Simulation summary

When ZrVB4 in Pbam, #55 is calculated with DFT-r2SCAN, the quadrupole coupling size (V) is 3.84 MHz and the highest NQR line (V) is 0.802 MHz.

When Cs2MnAuBr6 in I4/mmm, #139 is calculated with DFT-HSE06, the sizes of the largest moments within atomic spheres (Mn) is 4.35 μB and the sizes of the largest moments within atomic spheres (Au) is 0.32 μB.

When YRu2SiP in I4mm, #107 is calculated with DFT-r2SCAN (remark: metallic, and in good metals electrons carry most of the heat), the bulk over shear modulus is 1.61, the longitudinal sound speed is 6.58 km/s, the transverse sound speed is 3.84 km/s, the mean sound speed is 4.26 km/s, the Debye temperature is 503 K and the minimum lattice thermal conductivity is 1.2 W/(m K).

We ran DFT-r2SCAN on Sr2ZnIn7 in P-4m2 and found that its mean interband ε2 from 800 to 2500 nm is 23.

When V6WCo in Pm-3, #200 is calculated with DFT-r2SCAN, the field gradient Vzz (V) is 3.63 ×10²¹ V/m², the field gradient's asymmetry (V) is 0.53, the quadrupole coupling size (V) is 4.57 MHz, the highest NQR line (V) is 0.950 MHz, the field gradient Vzz (W) is 0.00 ×10²¹ V/m² and the field gradient Vzz (Co) is 0.00 ×10²¹ V/m².

When Ta10Al6B in P-31m, #162 is calculated with DFT-r2SCAN, the bulk modulus is 190 GPa.

We ran DFT-HSE06 on PbCdF6 in R-3, #148 and found that its calculated band gap is 4.30 eV.

We ran DFT-r2SCAN on Mo2Rh5Pt2 in C2/m, #12 and found that its states at the Fermi level per eV per atom of its element (Mo 4d) is 0.95, its states at the Fermi level per eV per atom of its element (Rh 4d) is 0.76 and its states at the Fermi level per eV per atom of its element (Pt 5d) is 0.63.